(3-dimethylaminopropyl)dimethylindium adsorbed on bare amorphous InGaZnO4, coverage 0.86 per nm², intact; rev-vdW-DF2//r2SCAN+rVV10 (remark: not checked against measurements; partly dissociated, with a bond stretched by over 18%; one small patch, and a learned potential made the glass; at best metastable, as a reacted form is lower in r2SCAN+rVV10); adsorption energy (negative if bound) -1.72 eV
amorphous SiO2 bearing 4.1 silicon-bound CH3 groups per square nanometer, C atom (in a molecule with no bond to the surface; bonded to 3 H and C; one of 3 alike) of intact adsorbed dicobalt hexacarbonyl tert-butylacetylene, coverage 0.69 per nm²; HSE06 ΔSCF on r2SCAN+rVV10 geometries (remark: its lab check passed, but had no case like this; one small patch, and a learned potential made the glass); carbon 1s ionisation energy referred to the adsorbate-free surface's vacuum level after calibration against a single measured line 289.38 eV
MeSO3H adsorbed on amorphous HfO2 with 6.7 OH per nm², coverage 0.84 per nm², reacted: split into CH3SO3 (on Hf) and H (on O), 1 O-H bond opened; HSE06-D3//r2SCAN+rVV10 (remark: not checked against measurements; one small patch, and a learned potential made the glass; other products may be lower); reactive adsorption energy from the gas (negative if exothermic) -2.37 eV
clean Ru(0001), (ethylcyclopentadienyl)(pyrrolyl)ruthenium adsorbed on a full inhibitor layer of aniline (bound by aniline → C6H6N* + ½ H2; 1.9 per nm²), less one molecule per cell,, 1.57 nm² cell; r2SCAN+rVV10; closest approach of the molecule's N to any surface Ru atom 2.10 angstrom; closest-contact distance r_min from adsorbate Ru to surface Ru 2.55 angstrom; Ru height of the precursor above the pristine layer's top heavy atom 0.0 angstrom; Q_Bader(adsorbate) -0.42 e
substitutional Sn at a site 0.7 Å below the Mo(111) surface; RPBE on rescaled rev-vdW-DF2 geometries (remark: the same calculation in rev-vdW-DF2 missed its lab check on pure metals); E_sub (Sn replacing Mo, solid α-Sn and solid Mo references) -0.43 eV; segregation energy E_seg with respect to the same type of site at a depth of 5.2 Å (negative if this site is favoured) -1.62 eV
initially bare amorphous Al2O3 surface after substitution of 2 F for each of 9.9 O atoms per nm², 1.11 nm² cell; HSE06//r2SCAN+rVV10 (remark: a rebuilt layer, which a real surface needn't reach; one patch of a glass that a learned potential made; the slab may be too thin); vacuum-referenced VBM of the slab's upper half -10.05 eV; conduction band minimum of the slab's upper half relative to vacuum -3.57 eV